Simulation summary

- YbNi$_{3}$ [R$\bar{3}$m, no. 166]: r²SCAN theoretical band gap 0.0 eV
- Ti$_{8}$RuCu$_{2}$Te [C2/m, no. 12]: HSE06+D3 theoretical band gap 0.0 eV